Computed values

formula	symmetry	functional	computed band-gap energy [eV]
RbCu2Sc3Te6	C2/m	DFT-HSE06	0.6